DFT results

C₂Si₃ [#74], at 4.5 GPa by DFT (PBEsol) (remark: doubtful) → density of states within about 0.2 eV of the Fermi level 0.270 states/eV per atom
Ag₂CoSiTe₄ [#121], +0.8% biaxial strain in the (001) plane by DFT (PBEsol) → density of states within about 0.2 eV of the Fermi level 0.700 states/eV per atom, spin polarisation near the Fermi level -29.61 %, largest spin moment on one atom 1.415 μB, energy relative to the unstrained cell 0.488 meV/atom, mean in-plane stress, positive in tension 0.305 GPa
Hf₃S₄SeTe [#156] by LAK → density of states within about 0.2 eV of the Fermi level 0.188 states/eV per atom
Mo₂Ir₃Co₃ [#187] by DFT (r2SCAN) → density of states within about 0.2 eV of the Fermi level 0.466 states/eV per atom, spin polarisation near the Fermi level 2.16 %, largest spin moment on one atom 1.484 μB
BaPtZnGa₂ [#119] by AM05 → density of states within about 0.2 eV of the Fermi level 0.614 states/eV per atom
TiCoPtZn [#216], on the lattice of TiCoNiZn by LDA (VWN) → density of states within about 0.2 eV of the Fermi level 0.715 states/eV per atom, mean Fermi velocity 2.900 10⁵ m/s, spin polarisation near the Fermi level 2.22 %, largest spin moment on one atom 0.431 μB
ZnSbAs [#156] by DFT-LDA → density of states within about 0.2 eV of the Fermi level 0.372 states/eV per atom, mean Fermi velocity 9.463 10⁵ m/s
PbHg2ZnTe4 [R3m] by hybrid DFT (HSE06) → density of states within about 0.2 eV of the Fermi level 0.264 states/eV per atom
HfNi₄Hg [#216] by TM → density of states within about 0.2 eV of the Fermi level 0.702 states/eV per atom
TaW₂Ti₄Nb₂ [#12] by optB88-vdW → density of states within about 0.2 eV of the Fermi level 1.427 states/eV per atom
ordered W₀.₅Mo₀.₅Pt [#123] by rMS-RPBEl → density of states within about 0.2 eV of the Fermi level 0.753 states/eV per atom, mean Fermi velocity 4.500 10⁵ m/s
VAu3 [I4/mmm] by DFT (r2SCAN) (remark: not the ground state) → density of states within about 0.2 eV of the Fermi level 0.737 states/eV per atom, mean Fermi velocity 3.352 10⁵ m/s, spin polarisation near the Fermi level 44.54 %, largest spin moment on one atom 2.469 μB
ZrSnS₂Se₂, 2D sheet, +1% biaxial strain in its plane by DFT (PBEsol) → density of states within about 0.2 eV of the Fermi level 0.156 states/eV per atom, energy relative to the unstrained cell 1.695 meV/atom, mean in-plane stress, positive in tension 0.714 N/m
YPdHg [#189], on the lattice of YPdTl by TM → density of states within about 0.2 eV of the Fermi level 0.791 states/eV per atom
Nb₂PtAl₃ [#166] by HSEsol+SOC → density of states within about 0.2 eV of the Fermi level 0.384 states/eV per atom
Nb₄Mo₃Co₂ [#164] by DFT (PBEsol) → density of states within about 0.2 eV of the Fermi level 1.014 states/eV per atom, spin polarisation near the Fermi level 11.57 %, largest spin moment on one atom 0.922 μB
Cu₃Se₂ [#155], +3.6% biaxial strain in the (0001) plane, other dimensions held by OFR2 → density of states within about 0.2 eV of the Fermi level 0.866 states/eV per atom
ordered HgGe₀.₅Si₀.₅As₂ [#42] by MVS → density of states within about 0.2 eV of the Fermi level 0.032 states/eV per atom
ordered Ta₀.₅Nb₀.₅Co₂Mo [#115] by r²SCAN-L → density of states within about 0.2 eV of the Fermi level 1.343 states/eV per atom
VPdGa [#194] by rMS-RPBEl (remark: not the ground state; doubtful) → density of states within about 0.2 eV of the Fermi level 1.041 states/eV per atom
GaS [P63/mmc], started as NiAs type by DFT (r2SCAN) (remark: doubtful) → density of states within about 0.2 eV of the Fermi level 0.288 states/eV per atom
Heusler MnCo₂Si by DFT-LDA → density of states within about 0.2 eV of the Fermi level 0.391 states/eV per atom, mean Fermi velocity 4.181 10⁵ m/s, spin polarisation near the Fermi level 50.51 %, largest spin moment on one atom 2.780 μB [experiment: ordered moment 3.6 μB (L21, for Mn)]
Ca₂LaPt₂PdGa₃ [#38] by DFT-LDA → density of states within about 0.2 eV of the Fermi level 0.553 states/eV per atom
UCo₂Ge₂ [#139] by DFT (PBEsol) → density of states within about 0.2 eV of the Fermi level 1.788 states/eV per atom, spin polarisation near the Fermi level 67.99 %, largest spin moment on one atom 1.515 μB